Simulation summary

Formula; System; Method; Remark; Result
a-InGaZnO4 obtained at a quenching rate of 270 K ps⁻¹; "O atom (bonded to 1 Ga and 3 Zn; 3.59 Å from the defect) at interstitial H (charge -1; as a hydroxyl; nearest metals Zn at 2.5 Å, Ga at 2.8 Å, In at 2.9 Å, Zn at 3.0 Å and Ga at 3.1 Å)"; r²SCAN; "not checked against measurements; a learned potential made the glass; metals trap two of the electrons, and in HSE06 such forms are almost never as stable as charge +1; includes a lasting rearrangement of the glass; without the cell's charged background, about 0.2 eV higher per unit of positive charge; with the core hole its sign may differ"; "ΔEB(O 1s, initial state) with respect to the pristine-film O average 0.30 eV; initial-state chemical shift of the O 1s XPS binding energy from the same atom's defect-free value 0.11 eV"
amorphous In-Ga-Zn oxide (In:Ga:Zn = 2:1:3); "O atom (bonded to 2 In and 1 Ga; 2.71 Å from the defect) at an O vacancy (charge 0; the missing O was bonded to 2 In and 2 Zn; nearest metals Zn at 1.6 Å, In at 1.7 Å, In at 2.4 Å, Zn at 2.4 Å and Zn at 3.7 Å)"; r²SCAN; "not checked against measurements; a learned potential made the glass; with the core hole its sign may differ"; "ΔEB(O 1s, initial state) with respect to the pristine-film O average -0.37 eV; initial-state chemical shift of the O 1s XPS binding energy from the same atom's defect-free value -0.08 eV"
amorphous In-Zn oxide (In:Zn = 1:1); "O atom (bonded to 1 In and 3 Zn; 3.65 Å from the defect) at an O vacancy holding two H (charge +2; as one H on metal and a hydroxyl; the missing O was bonded to 2 In and 1 Zn; nearest metals Zn at 1.9 Å, In at 2.0 Å, In at 2.3 Å, In at 3.2 Å and In at 3.4 Å)"; r²SCAN; "not checked against measurements; a learned potential made the glass; without the cell's charged background, about 0.2 eV higher per unit of positive charge; with the core hole its sign may differ"; "ΔEB(O 1s, initial state) with respect to the pristine-film O average 0.43 eV; initial-state chemical shift of the O 1s XPS binding energy from the same atom's defect-free value 0.05 eV"
amorphous ternary oxide containing indium and zinc in a mole ratio of 5 to 1; "O atom (of a hydroxyl; neighbours Zn at 2.03 Å (which has 5 O), In at 2.18 Å (6 O), In at 2.36 Å (6 O); H at 1.000 Å; 1.0 Å from the defect) at interstitial H (charge -1; as a hydroxyl; nearest metals Zn at 2.5 Å, In at 2.6 Å, In at 2.8 Å, In at 2.9 Å and In at 2.9 Å)"; r²SCAN; "not checked against measurements; a learned potential made the glass; it may ionize in a larger cell; metals trap two of the electrons, and in HSE06 such forms are almost never as stable as charge +1; includes a lasting rearrangement of the glass; without the cell's charged background, about 0.2 eV higher per unit of positive charge; with the core hole its sign may differ"; "ΔEB(O 1s, initial state) with respect to the pristine-film O average 0.24 eV; initial-state chemical shift of the O 1s XPS binding energy from the same atom's defect-free value 0.36 eV"
amorphous indium gallium zinc oxide with an atomic ratio of In:Ga:Zn = 4:2:3; "O atom (bonded to 2 In and 2 Zn; 3.82 Å from the defect) at interstitial H (charge +1; as a hydroxyl; nearest metals Zn at 2.4 Å, In at 2.5 Å, Zn at 2.5 Å, In at 2.6 Å and In at 2.6 Å)"; r²SCAN; "not checked against measurements; a learned potential made the glass; without the cell's charged background, about 0.2 eV higher per unit of positive charge; with the core hole its sign may differ"; "ΔEB(O 1s, initial state) with respect to the pristine-film O average 0.30 eV; initial-state chemical shift of the O 1s XPS binding energy from the same atom's defect-free value 0.08 eV"
amorphous indium gallium zinc oxide with an atomic ratio of In:Ga:Zn = 10:1:1; "O atom (bonded to 2 In, 1 Ga and 1 Zn; 3.91 Å from the defect) at interstitial H (charge +1; as a hydroxyl; nearest metals In at 2.5 Å, In at 2.7 Å, Ga at 2.7 Å, In at 2.8 Å and In at 2.9 Å)"; r²SCAN; "not checked against measurements; a learned potential made the glass; includes a lasting rearrangement of the glass; without the cell's charged background, about 0.2 eV higher per unit of positive charge; with the core hole its sign may differ"; "ΔEB(O 1s, initial state) with respect to the pristine-film O average 0.33 eV; initial-state chemical shift of the O 1s XPS binding energy from the same atom's defect-free value 0.08 eV"
amorphous indium gallium zinc oxide with an atomic ratio of In:Ga:Zn = 2:1:1; "O atom (bonded to 3 In and 1 Zn; to 2 In and 1 Zn without the defect; 3.61 Å from the defect) at interstitial H (charge -1; as a hydroxyl; nearest metals Ga at 2.4 Å, In at 2.7 Å, In at 2.7 Å, In at 2.8 Å and In at 2.8 Å)"; r²SCAN; "not checked against measurements; a learned potential made the glass; metals trap two of the electrons, and in HSE06 such forms are almost never as stable as charge +1; without the cell's charged background, about 0.2 eV higher per unit of positive charge; with the core hole its sign may differ"; "ΔEB(O 1s, initial state) with respect to the pristine-film O average -0.31 eV; initial-state chemical shift of the O 1s XPS binding energy from the same atom's defect-free value -0.09 eV"
amorphous ternary oxide containing indium and gallium in a mole ratio of 1 to 1; "O atom (of a hydroxyl; neighbours In at 2.18 Å (which has 6 O), In at 2.24 Å (6 O), In at 2.61 Å (5 O); H at 0.975 Å; 0.97 Å from the defect) at interstitial H (charge -1; as a hydroxyl; nearest metals In at 2.4 Å, In at 2.5 Å, Ga at 2.8 Å, In at 2.9 Å and In at 3.0 Å)"; r²SCAN; "not checked against measurements; a learned potential made the glass; it may ionize in a larger cell; metals trap two of the electrons, and in HSE06 such forms are almost never as stable as charge +1; includes a lasting rearrangement of the glass; without the cell's charged background, about 0.2 eV higher per unit of positive charge; with the core hole its sign may differ"; "ΔEB(O 1s, initial state) with respect to the pristine-film O average 0.36 eV; initial-state chemical shift of the O 1s XPS binding energy from the same atom's defect-free value 0.31 eV"
amorphous indium gallium zinc oxide with an atomic ratio of In:Ga:Zn = 3:2:1; "O atom (bonded to 1 In, 2 Ga and 1 Zn; 3.78 Å from the defect) at an O vacancy holding two H (charge 0; as two H on metals; the missing O was bonded to 2 In and 1 Zn; nearest metals In at 2.0 Å, Zn at 2.3 Å, In at 2.4 Å, Ga at 2.8 Å and Ga at 3.4 Å)"; r²SCAN; "not checked against measurements; a learned potential made the glass; with the core hole its sign may differ"; "ΔEB(O 1s, initial state) with respect to the pristine-film O average 0.65 eV; initial-state chemical shift of the O 1s XPS binding energy from the same atom's defect-free value 0.12 eV"
amorphous indium gallium zinc oxide with an atomic ratio of In:Ga:Zn = 2:3:1; "O atom (bonded to 2 In and 2 Ga; 2.58 Å from the defect) at interstitial H (charge -1; as H on metal; nearest metals In at 1.8 Å, Ga at 1.8 Å, Zn at 2.8 Å, Ga at 3.0 Å and In at 3.1 Å)"; r²SCAN; "not checked against measurements; a learned potential made the glass; usually not the lowest form at this charge; without the cell's charged background, about 0.2 eV higher per unit of positive charge; with the core hole its sign may differ"; "ΔEB(O 1s, initial state) with respect to the pristine-film O average -0.01 eV; initial-state chemical shift of the O 1s XPS binding energy from the same atom's defect-free value -0.43 eV"
amorphous Ga-Zn oxide (Ga:Zn = 2:1); "O atom (bonded to 2 Ga and 1 Zn; 3.90 Å from the defect) at interstitial H (charge -1; as a hydroxyl; nearest metals Zn at 2.4 Å, Zn at 2.5 Å, Zn at 2.6 Å, Zn at 2.8 Å and Ga at 2.8 Å)"; r²SCAN; "not checked against measurements; a learned potential made the glass; metals trap two of the electrons, and in HSE06 such forms are almost never as stable as charge +1; includes a lasting rearrangement of the glass; without the cell's charged background, about 0.2 eV higher per unit of positive charge; with the core hole its sign may differ"; "ΔEB(O 1s, initial state) with respect to the pristine-film O average -0.16 eV; initial-state chemical shift of the O 1s XPS binding energy from the same atom's defect-free value 0.39 eV"
amorphous ternary oxide containing indium and gallium in a mole ratio of 3 to 1; O atom (neighbours In at 2.07 Å (which has 6 O), In at 2.07 Å (5 O), In at 2.11 Å (6 O)), defect-free, quenched sample 4; r²SCAN; "not checked against measurements; a learned potential made the glass"; ΔEB(O 1s, initial state) with respect to the pristine-film O average -0.28 eV
amorphous In-Ga-Zn oxide (In:Ga:Zn = 1:3:6); "O atom (bonded to 1 Ga and 3 Zn; 3.98 Å from the defect) at interstitial H (charge -1; as a hydroxyl; nearest metals Ga at 2.4 Å, Zn at 2.6 Å, In at 2.7 Å, In at 2.7 Å and Zn at 3.0 Å)"; r²SCAN; "not checked against measurements; a learned potential made the glass; metals trap two of the electrons, and in HSE06 such forms are almost never as stable as charge +1; without the cell's charged background, about 0.2 eV higher per unit of positive charge; with the core hole its sign may differ"; "ΔEB(O 1s, initial state) with respect to the pristine-film O average 0.40 eV; initial-state chemical shift of the O 1s XPS binding energy from the same atom's defect-free value 0.04 eV"
amorphous ternary oxide containing indium and gallium in a mole ratio of 1 to 5; "O atom (bonded to 3 Ga; 2.70 Å from the defect) at interstitial H (charge +1; as a hydroxyl; nearest metals Ga at 2.3 Å, Ga at 2.6 Å, Ga at 2.6 Å, Ga at 2.7 Å and Ga at 2.9 Å)"; r²SCAN; "not checked against measurements; a learned potential made the glass; without the cell's charged background, about 0.2 eV higher per unit of positive charge; with the core hole its sign may differ"; "ΔEB(O 1s, initial state) with respect to the pristine-film O average -0.05 eV; initial-state chemical shift of the O 1s XPS binding energy from the same atom's defect-free value 0.07 eV"
amorphous ternary oxide containing gallium and zinc in a mole ratio of 1 to 5; "O atom (bonded to 4 Zn; 2.88 Å from the defect) at an O vacancy holding one H (charge +1; as H on metal; the missing O was bonded to 2 Ga and 1 Zn; nearest metals Ga at 1.7 Å, Zn at 1.8 Å, Ga at 3.0 Å, Zn at 3.5 Å and Zn at 3.5 Å)"; r²SCAN; "not checked against measurements; a learned potential made the glass; includes a lasting rearrangement of the glass; without the cell's charged background, about 0.2 eV higher per unit of positive charge; with the core hole its sign may differ"; "ΔEB(O 1s, initial state) with respect to the pristine-film O average 0.09 eV; initial-state chemical shift of the O 1s XPS binding energy from the same atom's defect-free value 0.03 eV"
amorphous indium gallium zinc oxide with an atomic ratio of In:Ga:Zn = 1:1:2; "O atom (bonded to 2 Ga and 1 Zn; 3.71 Å from the defect) at interstitial H (charge -1; as H on metal; nearest metals Zn at 1.7 Å, In at 1.9 Å, Zn at 3.2 Å, Ga at 3.3 Å and Ga at 3.3 Å)"; r²SCAN; "not checked against measurements; a learned potential made the glass; usually not the lowest form at this charge; without the cell's charged background, about 0.2 eV higher per unit of positive charge; with the core hole its sign may differ"; "ΔEB(O 1s, initial state) with respect to the pristine-film O average 0.39 eV; initial-state chemical shift of the O 1s XPS binding energy from the same atom's defect-free value -0.02 eV"
amorphous In2O3; "O atom (bonded to 4 In; 2.59 Å from the defect) at an O vacancy holding two H (charge +2; as one H on metal and a hydroxyl; the missing O was bonded to 4 In; nearest metals In at 2.0 Å, In at 2.3 Å, In at 2.4 Å, In at 3.0 Å and In at 3.7 Å)"; r²SCAN; "not checked against measurements; a learned potential made the glass; without the cell's charged background, about 0.2 eV higher per unit of positive charge; with the core hole its sign may differ"; "ΔEB(O 1s, initial state) with respect to the pristine-film O average 0.10 eV; initial-state chemical shift of the O 1s XPS binding energy from the same atom's defect-free value 0.24 eV"
amorphous ternary oxide containing indium and gallium in a mole ratio of 1 to 2; "O atom (bonded to 2 In and 1 Ga; 3.55 Å from the defect) at an O vacancy holding one H (charge -1; as H on metal; the missing O was bonded to 4 In; nearest metals In at 2.0 Å, In at 2.1 Å, In at 2.2 Å, In at 2.8 Å and Ga at 3.3 Å)"; r²SCAN; "not checked against measurements; a learned potential made the glass; metals trap two of the electrons, and in HSE06 such forms are almost never as stable as charge +1; without the cell's charged background, about 0.2 eV higher per unit of positive charge; with the core hole its sign may differ"; "ΔEB(O 1s, initial state) with respect to the pristine-film O average -0.39 eV; initial-state chemical shift of the O 1s XPS binding energy from the same atom's defect-free value -0.47 eV"
amorphous form of Ga2O3; "O atom (bonded to 3 Ga; 2.43 Å from the defect) at interstitial H (charge -1; as H on metal; nearest metals Ga at 1.5 Å, Ga at 1.9 Å, Ga at 2.9 Å, Ga at 3.2 Å and Ga at 3.3 Å)"; r²SCAN; "not checked against measurements; a learned potential made the glass; usually not the lowest form at this charge; without the cell's charged background, about 0.2 eV higher per unit of positive charge; with the core hole its sign may differ"; "ΔEB(O 1s, initial state) with respect to the pristine-film O average -0.53 eV; initial-state chemical shift of the O 1s XPS binding energy from the same atom's defect-free value -0.55 eV"
amorphous ternary oxide containing gallium and zinc in a mole ratio of 1 to 1; "O atom (bonded to 2 Ga and 1 Zn; 3.56 Å from the defect) at interstitial H (charge -1; as H on metal; nearest metals Ga at 1.6 Å, Ga at 2.2 Å, Ga at 3.0 Å, Zn at 3.1 Å and Zn at 3.3 Å)"; r²SCAN; "not checked against measurements; a learned potential made the glass; usually not the lowest form at this charge; without the cell's charged background, about 0.2 eV higher per unit of positive charge; with the core hole its sign may differ"; "ΔEB(O 1s, initial state) with respect to the pristine-film O average 0.31 eV; initial-state chemical shift of the O 1s XPS binding energy from the same atom's defect-free value 0.02 eV"
amorphous indium gallium zinc oxide with an atomic ratio of In:Ga:Zn = 1:4:1; "O atom (bonded to 1 In, 1 Ga and 2 Zn; 3.54 Å from the defect) at an O vacancy (charge +2; the missing O was bonded to 3 Ga; nearest metals Ga at 2.0 Å, Ga at 2.1 Å, Ga at 2.2 Å, Ga at 2.9 Å and Ga at 3.5 Å)"; r²SCAN; "not checked against measurements; a learned potential made the glass; includes a lasting rearrangement of the glass; without the cell's charged background, about 0.2 eV higher per unit of positive charge; with the core hole its sign may differ"; "ΔEB(O 1s, initial state) with respect to the pristine-film O average 0.24 eV; initial-state chemical shift of the O 1s XPS binding energy from the same atom's defect-free value 0.38 eV"
amorphous Ga-Zn oxide (Ga:Zn = 5:1); "O atom (bonded to 3 Ga; 3.92 Å from the defect) at an O vacancy holding one H (charge -1; as H on metal; the missing O was bonded to 3 Ga; nearest metals Ga at 1.5 Å, Ga at 1.7 Å, Ga at 1.9 Å, Ga at 3.3 Å and Ga at 3.5 Å)"; r²SCAN; "not checked against measurements; a learned potential made the glass; metals trap two of the electrons, and in HSE06 such forms are almost never as stable as charge +1; without the cell's charged background, about 0.2 eV higher per unit of positive charge; with the core hole its sign may differ"; "ΔEB(O 1s, initial state) with respect to the pristine-film O average 0.54 eV; initial-state chemical shift of the O 1s XPS binding energy from the same atom's defect-free value -0.12 eV"
amorphous In-Ga-Zn oxide (In:Ga:Zn = 2:1:2); "O atom (bonded to 2 In and 2 Zn; to 2 In and 1 Zn without the defect; 2.98 Å from the defect) at an O vacancy holding one H (charge -1; as H on metal; the missing O was bonded to 1 In, 1 Ga and 2 Zn; nearest metals Ga at 1.5 Å, In at 1.9 Å, Zn at 2.2 Å, In at 3.0 Å and In at 3.6 Å)"; r²SCAN; "not checked against measurements; a learned potential made the glass; metals trap two of the electrons, and in HSE06 such forms are almost never as stable as charge +1; without the cell's charged background, about 0.2 eV higher per unit of positive charge; with the core hole its sign may differ"; "ΔEB(O 1s, initial state) with respect to the pristine-film O average -0.71 eV; initial-state chemical shift of the O 1s XPS binding energy from the same atom's defect-free value -0.12 eV"
amorphous Ga-Zn oxide (Ga:Zn = 1:2); "O atom (bonded to 4 Zn; 3.96 Å from the defect) at interstitial H (charge +1; as a hydroxyl; nearest metals Zn at 2.5 Å, Zn at 2.5 Å, Zn at 2.7 Å, Zn at 2.9 Å and Zn at 3.2 Å)"; r²SCAN; "not checked against measurements; a learned potential made the glass; includes a lasting rearrangement of the glass; without the cell's charged background, about 0.2 eV higher per unit of positive charge; with the core hole its sign may differ"; "ΔEB(O 1s, initial state) with respect to the pristine-film O average -0.21 eV; initial-state chemical shift of the O 1s XPS binding energy from the same atom's defect-free value -0.04 eV"